Task: estimate the PBEsol result for Ru₅NiCo₂ (I4/mmm, #139).
Answer: B0 302 GPa

Q: What does PET-OMat-S (machine-learned potential) give for B5AlN4As2 (P3m1)?
A: The B0 is 189 GPa.